DFT results

Calculations on gaseous GeMeBr3⁻ (doublet, anion of: tribromo(methyl)germane) with ωB97X-D3(BJ) yield a Ge–C distance of 1.967 Å, a shortest distance from the central germanium atom to a ligand bromine atom of 2.405 Å, a longest Ge–Br distance from the central atom to a ligand of 2.535 Å, a smallest Br–Ge–Br bond angle of 106 deg, a ∠(Br–Ge–Br)_max of 142 deg and a smallest Br–Ge–C bond angle of 97 deg. Calculations on rock-salt Al0.75Sc0.25N with 18.8% Hf substitution and 6.25% compensating cation vacancies (both per cation site) (fully relaxed Al24Sc12Hf9N48 supercell, one special quasi-random structure) with DFT (r2SCAN) (remark: the same calculation in r2SCAN+rVV10 missed its lab check) yield an energy relative to the wurtzite phase of 32.4 meV per formula unit. Calculations on a substitutional In dopant in α-Ta with DFT (PBEsol) (remark: this method missed its lab check) yield a formation energy change ΔE_form for a -1.5% hydrostatic change in cell volume of 55 meV, a formation energy change ΔE_form for a +1.5% hydrostatic change in cell volume of -57 meV, a formation energy relative to the unstrained crystal at -2% biaxial strain in the (110) plane of 65 meV, a formation energy relative to the unstrained crystal at +2% biaxial strain in the (110) plane of -73 meV, a ΔE^f (σ ∥ [100], ε = -1%) of 8 meV and a ΔE^f (σ ∥ [100], ε = +1%) of -12 meV. Calculations on GaN (P6_3mc, no. 186) (wurtzite phase, strained uniaxially along the (10-10) normal, zero transverse strain) with DFT (r2SCAN) (remark: not checked against measurements) yield an ideal strength under uniaxial strain (first maximum of the true stress) of 37.3 GPa, a critical engineering strain ε_c at peak tensile stress of 16.2 % and an ideal-strength-to-longitudinal-modulus ratio (σ_ideal/M) of 0.103. Calculations on a N antisite on the Al site in AlN (charge +3, spin 1/2, about Cs symmetry, nucleus: N with 3 N at 1.31 to 1.38 Å, part of the defect, 2.82 Å from the atom with the most spin) with hybrid DFT (HSE06) yield a ¹⁴N isotropic hyperfine coupling constant of 1.73 MHz, a ¹⁴N anisotropic hyperfine constant b (A∥ = a + 2b) of 0.51 MHz, a C_Q(¹⁴N) of -0.47 MHz, an EFG asymmetry (V_xx − V_yy)/V_zz of 0.31, a Voronoi spin population of the atom of 0.012 electrons and a s-projected spin magnetization within the atom's PAW sphere of 0.001 electrons. With ωB97M-V without VV10//ωB97X-D3(BJ), we obtain for gaseous IrOCl (name: chlorooxoiridium) (remark: not checked against measurements) an isotropic static electronic polarizability of 8.06 Å³. With r2SCAN+rVV10, we obtain for an unsupported 12-cation-layer slab model of the (10-10) surface of α-Al2O3 (corundum, R-3c) (orientation given for a 4.8 × 4.8 × 13.0 Å bulk cell, each surface with 3 NH in place of 3 O per 62 Å²) (remark: not checked against measurements) a specific surface energy (mean of both faces, relative to the crystal and free NH3 and H2O at 0 K) of 3.09 J/m^2, an energy relative to the bulk α (corundum, R-3c) phase and free NH3 and H2O at 0 K of 495.5 meV per cation and a ΔE_rxn of the bare slab with NH3, evolving H2O, per O exchanged for NH (negative if exothermic) of 0.557 eV. Calculations on a C atom (bonded to 3 H and C; one of 3 alike) of intact adsorbed GaEt3 on amorphous HfO2 with a surface OH density of 6.7 nm⁻² (surface coverage 0.84 nm⁻²) with PBEsol ΔSCF on r2SCAN+rVV10 geometries (remark: not checked against measurements; one small patch, and a learned potential made the glass) yield a C 1s BE shift from TEGa vapor (reference atom: C bonded to 3 H and C) of -1.54 eV. Calculations on an O atom (bonded to 3 In and 1 Zn; 2.73 Å from the defect) at an O vacancy holding two H (charge +2; as one H on metal and a hydroxyl; the missing O was bonded to 3 In; nearest metals In at 2.0 Å, In at 2.1 Å, In at 2.3 Å, Zn at 3.1 Å and In at 3.2 Å) in InGaZnO4 in the amorphous state with DFT (r2SCAN) (remark: such values missed their lab check; a learned potential made the glass) yield an electric quadrupole coupling constant C_Q of the O-17 nucleus of -2.15 MHz and an electric-field-gradient (EFG) asymmetry η of 0.83. With r2SCAN+rVV10, we obtain for polar orthorhombic Hf0.5Zr0.5O2 (Pca2₁) with N on 9.38% of anion sites, charge-compensated by vacancies on 4.69% of O sites (fully relaxed Hf16Zr16O55N6 supercell, one special quasi-random structure) (remark: not checked against measurements; a more distorted form of the stress-free polar phase is lower) a VRH bulk modulus of 224 GPa and a G_H of 97 GPa. Calculations on hexagonal Al0.75Sc0.25N (layered, basal planes fixed flat) with site occupancies of 2.08% Mg (cation) and 2.08% O (anion) (fully relaxed Al35Sc12MgN47O supercell, one special quasi-random structure) with r2SCAN+rVV10 yield an average effective coordination number of N of 4.6, a mean N bond length of 1.996 Å, an average effective coordination number of O of 4.4 and a mean O bond length of 2.034 Å. Calculations on the surface reaction SiH3OCH(CH3)2(ad) → CH3CH(CH3)O(ad) + SiH3(ad) on Si-terminated TiSi2(021) (C49 phase, axis order a < c < b) with r2SCAN+rVV10//rev-vdW-DF2 (remark: not checked against measurements) yield a Δ_rE for separately adsorbed species of -1.53 eV. Calculations on CH3NCH2(ads) → CH3NCH(ads) + H(ads) on TiSi(210) (Si termination, b < c < a setting) with harmonic transition-state theory on RPBE//rev-vdW-DF2 yield a log10(k_f/s⁻¹) at 200 °C of 5.9, a log10(k_f/s⁻¹) at 300 °C of 7.2, a log10(k_f/s⁻¹) at 400 °C of 8.1, a log10 of the reverse rate coefficient in s⁻¹ per surface site at 300 °C, for unit coverages of the reacting species of 9.0 and a log10 of the reactive sticking coefficient at 300 °C of -5.6. Calculations on a single Ru adatom at an A step (with a square microfacet), with Ag in every third site of its edge, of Ru(0001) with transition-state theory on r2SCAN+rVV10 with PBEsol's prefactor (remark: this method missed its lab check on barriers; the adatom is metastable, as it's lower once it enters or rearranges the surface; the program warned about an electronic state; the slab's magnetism may be an artefact; the added element's arrangement is assumed) yield an interlayer mass-transport rate per path, hopping mechanism, downward, at 25 °C of 0.042 s⁻¹, an interlayer mass-transport rate per path, hopping mechanism, downward, at 100 °C of 27 s⁻¹, an interlayer mass-transport rate per path, hopping mechanism, downward, at 250 °C of 44000 s⁻¹ and an interlayer mass-transport rate per path, hopping mechanism, downward, at 400 °C of 2.6e+06 s⁻¹. Calculations on the reaction SiH2Cl2(g) → SiHCl2* + H* (dissociative adsorption) at the two atoms of one dimer (bare Si and bare Si) on adsorbate-free Si0.75Ge0.25(001)-(2×1) (surface supercell of 2.41 nm²) with transition-state theory on rev-vdW-DF2//r2SCAN+rVV10 (remark: r2SCAN+rVV10 missed its lab check on barriers; one random arrangement of the alloy) yield a log10[k(800 °C)/s⁻¹], starting from the adsorbed state of 10.2 and a log10[k(1000 °C)/s⁻¹], starting from the adsorbed state of 10.4. With transition-state theory on ωB97M-V//r2SCAN+rVV10, we obtain for trimethoxy(propyl)silane adsorbed on a-Si3N4 with 4.3 NH2/nm² and 4.3 NH/nm² (1.16 nm² periodic slab, gas held at 10 Pa) (remark: not checked against measurements; one patch of a glass that a learned potential made; the slab has a lower form) a base-10 logarithm of the equilibrium fractional coverage of the intact adsorbate at 250 °C, without reactions of -6.7. With ωB97X-D3(BJ), we obtain for gaseous AlCl2(OPh) (name: dichloro(phenoxo)aluminium) an Al–Cl distance (center to ligand) of 2.068 Å, an Al–O distance of 1.670 Å, a θ_Cl-Al-Cl of 119 deg, a smallest Cl–Al–O bond angle of 118 deg and a ∠(Cl–Al–O)_max of 123 deg. Calculations on the adsorbed product of the step O-Si(SiCl3)Cl2* + NH3 → O-Si(SiCl3)Cl(NH2)* + HCl (earlier: Si2Cl6 binds at O-H and loses Cl as HCl; SiCl3 = trichlorosilyl) on α-cristobalite SiO2(101) surface with 4.9 single silanol groups per nm² (surface coverage 0.61 nm⁻²) with r2SCAN on r2SCAN+rVV10 geometries (remark: the product may have lower forms) yield an E_vac(with adsorbate) − E_vac(without adsorbate) of -0.24 eV. With r2SCAN+rVV10, we obtain for a free-standing HfO2 slab (parent phase: monoclinic P21/c, orientation: (-111), cation layers: 6) (bare, doped with 1 Al for Hf and 1 F for O per 44 Å² cell, dopants in the second cation layer) (remark: not checked against measurements) a solution energy (taking up corundum and HF and giving off monoclinic HfO2 and H2O) of 0.219 eV per Al and a doping-induced change in the vacuum level difference (dopant-side surface minus opposite surface) of 0.04 eV. Calculations on a Ga atom (bonded to 4 O; 3.94 Å from the defect) at an O vacancy holding two H (charge +2; as one H on metal and a hydroxyl; the missing O was bonded to 3 In and 1 Ga; nearest metals In at 2.1 Å, Ga at 2.1 Å, In at 2.4 Å, In at 2.6 Å and In at 3.3 Å) in amorphous In-Ga oxide (In:Ga = 2:1) with DFT (r2SCAN) (remark: such values missed their lab check; a learned potential made the glass) yield a C_Q (e²qQ/h) of ⁷¹Ga of 16.6 MHz and an electric-field-gradient (EFG) asymmetry η of 0.23. Calculations on an In atom (neighbours O at 2.11, 2.20, 2.22, 2.25 and 2.32 Å; H at 1.89 Å; nearest metal In at 3.12 Å; 1.89 Å from the defect) at an O vacancy holding two H (charge +2; as one H on metal and a hydroxyl; the missing O was bonded to 3 In and 1 Zn; nearest metals In at 2.0 Å, In at 2.5 Å, In at 2.6 Å, Zn at 2.6 Å and In at 3.6 Å) in amorphous indium gallium zinc oxide with an atomic ratio of In:Ga:Zn = 5:1:3 with HSE06 ΔSCF on r2SCAN geometries (remark: not checked against measurements; a learned potential made the glass; without the cell's charged background, about 0.2 eV higher per unit of positive charge) yield an In 3d core-level binding energy shift relative to the In average in the defect-free film of -0.02 eV. Calculations on a Si dangling bond (backed by three N) near the interface of Si3N4 on the polar faces of Al0.25Ga0.75N (5.1 Å into the amorphous Si3N4 from interface 2, the N face, (000-1), of Al0.25Ga0.75N against Si3N4, total charge 0, reaction: Si• + H2 → Si-H + H) with r2SCAN+rVV10 + transition-state theory with a kT/h prefactor (remark: one path at one site in one model; not checked against measurements) yield a log10 of the zero-point-energy-corrected forward reaction frequency in Hz (s⁻¹) at 125 °C of 9.5 and a log10 of the zero-point-energy-corrected forward reaction frequency in Hz (s⁻¹) at 400 °C of 11.1. Calculations on the reaction SiMe3(NMe2) → SiMe3* + NMe2* (SiMe3(NMe2) = (dimethylamino)trimethylsilane) on bare CoSi2(111), ending in a Si-Co-Si trilayer (1.10 nm² cell) with rev-vdW-DF2//r2SCAN+rVV10 (remark: r2SCAN+rVV10 missed its lab check on barriers) yield a reaction barrier from the adsorbed state of 1.27 eV and an E_TS relative to the separated reactants of 0.35 eV. With PBEsol ΔSCF on r2SCAN+rVV10 geometries, we obtain for a C atom (in C11H21O2; bonded to H, O and 2 C) of reacted 2,2,6,6-tetramethyl-3,5-heptanedione (enol) (turned into C11H21O2 (with H from the slab, on Si)) on H-terminated Si(100)-(2×1) (one H per dimer atom) (surface coverage 0.42 nm⁻²) (remark: its lab check passed, but had no case like this; other products may be lower) an E_B(C 1s) (adsorbate-free surface E_vac = 0, calibrated to one experimental line) of 290.78 eV.